monoclinic InVO$_4$ in C2/m, hafnium replacing indium (Hf$_{\mathrm{In}}$) (site 2 of 2), 1 in 4 | vdW-DF2 (remark: doubtful: it includes the strain energy of another functional's geometry) | substitutional energy: -5.53 eV
L12 Au$_3$Cu, tantalum replacing gold (TaAu), 1 in 24 | DFT (LDA) (remark: doubtful: it includes the strain energy of another functional's geometry) | substitutional energy: 0.36 eV
Pb$_4$Sn$_2$S$_5$Se in Pm, arsenic replacing sulfur (AsS) (site 1 of 5), 1 in 20 | MACE-MPA-0 (machine-learned potential) (remark: doubtful: it includes the strain energy of another functional's geometry) | substitutional energy: 1.22 eV
MgLa$_2$GeO$_6$ in R$\bar{3}$, tungsten replacing lanthanum (WLa), 1 in 6 | DFT-PBEsol | substitutional energy: 8.62 eV
La$_2$Ir$_2$Cu in C2/m, hafnium replacing lanthanum (HfLa), 1 in 12 | DFT-HSE06 | substitutional energy: 0.30 eV
Ta$_4$CuGa in I422, manganese replacing copper (MnCu), 1 in 4 | PET-OMat-S (machine-learned potential) | substitutional energy: -0.03 eV
Cu$_3$PS$_4$ in I$\bar{4}$2m, silicon replacing phosphorus (SiP), 1 in 4 | DFT (LDA) (remark: doubtful: it includes the strain energy of another functional's geometry) | substitutional energy: -1.20 eV
Fe4Co2SnSi in P-4m2, Cu substituting for Fe (13-fold site), 1 in 16 | MACE-MPA-0 (machine-learned potential) | substitutional energy: 0.34 eV
InNiSn in F$\bar{4}$3m, cobalt replacing nickel (CoNi), 1 in 8 | r2SCAN+rVV10 | substitutional energy: 0.76 eV
Ga$_6$Al$_2$P$_7$Sb in P1, indium replacing aluminum (InAl) (next to 2 P and 2 Sb), 1 in 4 | DFT-r2SCAN | substitutional energy: 0.83 eV
Mo$_3$VSeTe$_7$ in P3m1, antimony replacing tellurium (Sb$_{\mathrm{Te}}$) (site 6 of 7), 1 in 21 | DFT-r2SCAN (remark: doubtful: it includes the strain energy of another functional's geometry) | substitutional energy: 1.19 eV
RuO$_2$ in P4$_2$/mnm, silicon replacing oxygen (SiO), 1 in 16 | BEEF-vdW (remark: doubtful: it includes the strain energy of another functional's geometry) | substitutional energy: 4.53 eV
BaRhPt$_2$Ga$_4$ in R$\bar{3}$m, palladium replacing rhodium (PdRh), 1 in 4 | AM05 (remark: doubtful: it includes the strain energy of another functional's geometry) | substitutional energy: 0.05 eV
Sc2CoAl8 in P4/mmm, Ti substituting for Sc, 1 in 8 | DFT-PBEsol | substitutional energy: 0.41 eV
SnS$_2$ in R$\bar{3}$m, tantalum replacing tin (TaSn) (site 2 of 2), 1 in 12 | optB88-vdW (remark: doubtful: it includes the strain energy of another functional's geometry) | substitutional energy: -1.91 eV
Co2AgAl4 in R3m, Mn substituting for Co (3-fold site), 1 in 8 | DFT-r2SCAN (remark: doubtful: it includes the strain energy of another functional's geometry) | substitutional energy: -0.28 eV
Ag2CuTaTe4 in P-42m, No. 111, Zn_Cu, 1-in-4 replacement | DFT-PBEsol (remark: doubtful) | substitutional energy: 0.82 eV
La$_4$GeAs$_2$ in I$\bar{4}$2d, copper replacing germanium (CuGe), 1 in 4 | DFT-r2SCAN | substitutional energy: 2.32 eV
LiZnCl$_3$ in Cmc2$_1$, copper replacing zinc (CuZn), 1 in 6 | rVV10 | substitutional energy: 2.28 eV
CaZnSn in F$\bar{4}$3m, cadmium replacing tin (CdSn), 1 in 8 | DFT-HSE06 (remark: doubtful: it includes the strain energy of another functional's geometry) | substitutional energy: 1.26 eV
ZrNi$_2$Si$_2$ in I4/mmm, iridium replacing silicon (IrSi), 1 in 10 | vdW-DF-C09 (remark: doubtful: it includes the strain energy of another functional's geometry) | substitutional energy: 2.01 eV
MoNi$_2$Si$_3$ in Pmc2$_1$, vanadium replacing molybdenum, 1 in 4 | DFT (LDA) (remark: doubtful: it includes the strain energy of another functional's geometry) | substitutional energy: 0.15 eV
CsGaSe$_2$ in C2/c, bismuth replacing selenium (BiSe), 1 in 16 | r2SCAN+rVV10 (remark: doubtful: it includes the strain energy of another functional's geometry) | substitutional energy: 2.56 eV
NbAu2 in P6/mmm, In substituting for Au, 1 in 18 | DFT-r2SCAN (remark: doubtful) | substitutional energy: 0.61 eV